{"compound": "Cs2AgNdBr6", "space_group": "Fm-3m", "system": "U: 5, valence: 3", "method": "r²SCAN+U, with Nd³⁺ and U = 5 eV", "uppermost filled 4f level position calculated with r2SCAN + Hubbard U [eV]": -4.5, "r2SCAN+U energy of the lowest unoccupied 4f state [eV]": 2.8}
{"compound": "Gd2BiO2", "space_group": "I4/mmm", "system": "U: 5, valence: 3", "method": "r²SCAN+U, with Gd³⁺ and U = 5 eV", "uppermost filled 4f level position calculated with r2SCAN + Hubbard U [eV]": -7.7, "r2SCAN+U energy of the lowest unoccupied 4f state [eV]": 4.0}